Simulation summary

With DFT-PBEsol, we obtain for La4Ni3PdZn2 [Cm, No. 8] a mean distance from Ni to its 10 nearest neighbours of 2.859 Å and a mean distance from Pd to its 10 nearest neighbours of 2.910 Å.